DFT results

When the (310) surface of Sb3O7F (Cmmm) is calculated with r2SCAN meta-GGA, the surface energy γ is 0.85 J/m2. When a (1 1 0)-oriented tetragonal AlCuTe2 surface (I-42d) is calculated with r2SCAN+rVV10, the H2O adsorption energy with the functional used in this calculation is -1.22 eV. When a (1 1 0)-oriented full-Heusler TiFe2Si surface is calculated with HSE06, as a correction to r2SCAN+rVV10, the ionisation potential at the HSE06 level is 4.66 eV and the EA (HSE06) is 2.73 eV. We ran r2SCAN+rVV10 on orthorhombic Sn4Ag4Ba3 (Immm) and found that its density ρ is 6.75 g/cm³, its decomposition energy ΔEd (compound minus competing phases) is 27 meV/atom, its cohesive energy is 3.53 eV per atom and its DOS(EF) is 0.47 per eV per atom. When a (1 0 0)-oriented tetragonal Al5Co surface (I4/mcm) (no spin) is calculated with r2SCAN meta-GGA, the work function Φ is 4.29 eV. We ran r2SCAN meta-GGA on cubic Rh2ZnO4 (Fd-3m) and found that its magnetic moment per atom is 0.00 μ_B/atom. We ran r2SCAN+rVV10 on monoclinic TlAu2Sb2 (C2/m) and found that its volume is 25.2 Å³/atom. When monoclinic RhAgS2 (P2_1/m) is calculated with r2SCAN+D4, the density ρ is 5.98 g/cm³ and the decomposition energy ΔEd (compound minus competing phases) is -9 meV/atom.